compound & symmetry & functional & electrons per atom (filled shells, Ga 4p) & band centre from the Fermi level (filled shells, Ga 4p) [eV] \\
\hline
BaZn2Ga3 & P6/mmm & DFT-r2SCAN & 2.7 & -3.20 \\